Simulation summary

When the band of the O-H stretch of hydrogen-bonded OH bonded to Si (the highest in wavenumber of 3 such; one mode per cell) at the reacting site after the step O-H* + SiMe3(NEt2) → O-SiMe2(NEt2)* + CH4 on amorphous SiO2 with 4.1 OH per nm² (1.5 nm² cell) is calculated with r2SCAN+rVV10 (remark: not checked against measurements; one small patch, and a learned potential made the glass; the product may have lower forms), the out-of-plane IR intensity per cell is 13 km/mol.